Computed values

compound, space group, system, theory, remark, result, lab value
Ca3Dy2O6, "C2/m, No. 12", -, r²SCAN, -, bulk modulus K 104 GPa, -
SrAl4O7, "P63/m, No. 176", -, HSE, -, calculated band gap 6.29 eV, "SrAl4O7 (C2/c): optical gap 5.11 eV (powder, doped with 15% Dy3+, combustion synthesis, UV absorption)"
Ag3TaO4, "P4122, No. 91", -, r²SCAN, -, formation energy from the elements -1.40 eV atom⁻¹, -
Ni4Pt2P, P4/mmm, -, r²SCAN, -, formation energy from the elements -0.24 eV atom⁻¹, -
V5Si16, C2, -, r²SCAN, -, V/N 14.5 A^3/atom, -
NaCa5Nb6O19, "P21, No. 4", -, r²SCAN, -, formation energy from the elements -3.07 eV atom⁻¹, -
Gd4Hf3O12, R3, -, r²SCAN, -, shear modulus 75 GPa; modulus of elasticity in tension 199 GPa, -
PdW2N3, "P-6m2, No. 187", -, r²SCAN, -, shear modulus 131 GPa; modulus of elasticity in tension 345 GPa, -
ScCuSn, "P63mc, No. 186", -, r²SCAN, -, magnetic moment 0.00 μB per atom, -
BeAl7Ta16O48, "Amm2, No. 38", -, r²SCAN, -, maximum atomic magnetic moment μ_max 0.18 Bohr magnetons; saturation magnetisation μ_0M_s 0.02 T; energy of the lowest non-ferromagnetic order relative to the ferromagnetic state -9 meV per magnetic atom, -
NaAu3Hf2O6, "C2/m, No. 12", -, r²SCAN, -, bulk modulus K 112 GPa, -
GaTi3N3, P4/nmm, -, r²SCAN, -, V/N 11.2 A^3/atom, -
AlTi2Nb26S48, "P-31m, No. 162", -, r²SCAN, -, bulk modulus K 77 GPa, -
ScInSe2, P63/mmc, -, r²SCAN, -, magnetic moment 0.00 μB per atom, -
NaTi5O8, "C2/m, No. 12", -, r²SCAN, -, maximum atomic magnetic moment μ_max 0.42 Bohr magnetons; saturation magnetisation μ_0M_s 0.10 T; unsigned degree of spin polarisation at EF 46 %; energy of the lowest non-ferromagnetic order relative to the ferromagnetic state -6 meV per magnetic atom, -
Sr7Mg5Cd12SbAs15, "P3m1, No. 156", element: Mg, "a learned potential, harmonic, on a structure that the potential relaxed and DFT didn't", -, "minimum optical mode frequency at Γ from a machine-learning force field (MLFF, imaginary modes negative) 36 1/cm; highest zone-centre mode wavenumber from an ML force field neglecting LO/TO splitting 267 1/cm; lowest phonon frequency at cell-doubling wavevectors from a machine-learning potential (negative if imaginary) 24 1/cm; most negative phonon frequency (MLIP, 0 if no imaginary modes) 0 1/cm; upper limit of the phonon spectrum predicted by an ML potential 267 1/cm; MLIP-predicted mean phonon wavenumber 133 1/cm", -
AgZn6Al17O32, P-42m, -, r²SCAN, -, magnetic moment 0.00 μB per atom, -
Tl4In3AlS8, Cc, start: r²SCAN, GW (G0W0 from r2SCAN), -, calculated band gap 3.00 eV, -
ScAl3C3(0001), "P63/mmc, No. 194", -, r2SCAN+rVV10, may be polar, surface energy per unit area 2.14 J/m², -
GdScN2, "R-3m, No. 166", -, r²SCAN, the magnetic order is undecided, maximum atomic magnetic moment μ_max 6.90 Bohr magnetons; saturation magnetisation μ_0M_s 1.53 T; unsigned degree of spin polarisation at EF 100 %; energy of the lowest non-ferromagnetic order relative to the ferromagnetic state 0.8 meV per magnetic atom, -
CrRhO3, "R3c, No. 161", -, HSE, -, calculated minimum direct energy gap 3.24 eV; ρ_calc 6.72 g/cm^3; energy relative to the most stable decomposition products -7 meV/atom, -
HgIr2S5, "C2/m, No. 12", -, r²SCAN, -, formation energy from the elements -0.40 eV atom⁻¹, -
Cu13Be3Ge2, "P-6m2, No. 187", -, "a learned potential, on a structure that the potential relaxed and DFT didn't", -, "equilibrium volume V0 from ML force field relaxation only (no DFT relaxation) 11.43 A^3/atom; MLIP formation energy (MLIP-relaxed structure, no DFT relaxation) 0.013 eV atom⁻¹; MLP-predicted formation energy with respect to competing phases for a structure relaxed by the MLP only, without DFT 57 meV/atom", -
Sr3Mg3Sb4(100), "I-43d, No. 220", -, r²SCAN, perhaps lowered by a distortion, surface energy per unit area 0.40 J/m², -